Calculated properties

At the transition-state theory on rev-vdW-DF2//r²SCAN+rVV10 level, bis(tert-butylimido)bis(dimethylamido)molybdenum adsorbed on a full inhibitor layer of acetic acid (bound by AcOH + OH* → C2H3O2* + H2O; 3.4 per nm²), less one molecule per cell, on OH-terminated amorphous SiO2 (4.1 OH nm⁻²) (1.45 nm² supercell) (remark: not checked against measurements; one patch of a glass that a learned potential made; the slab has a lower form; with estimated vibrations) shows a Arrhenius activation energy of molecular desorption (250 °C) of 0.70 eV, a log10 of the rate constant of molecular desorption in s⁻¹ (150 °C) of 11.3 and a log10 of the rate constant of molecular desorption in s⁻¹ (250 °C) of 13.0.